DFT results

We ran DFT-PBEsol on Hg₃MnSe₄ (P4̄3m) (spins alternating (110) planes) and found that its magnetic moment is 0.00 μB per atom. We ran r2SCAN+rVV10 on Mg2Pt9Ir (P4/mmm) (remark: doubtful) and found that its magnetic moment is 0.16 μB per atom. We ran DFT-PBEsol on In₄Pd₄Co₄Zr₃Hf (P4̄3m) (on the lattice of HfZr3Co4Ni4In4) and found that its magnetic moment is 0.17 μB per atom. We ran WC on EuHCl (P4/nmm) and found that its magnetic moment is 2.33 μB per atom.